DFT results

[LDA] Ge₂SbTe₄(110) surface (space group No. 12), 3.9 Å thick film: workfunction = 4.7 eV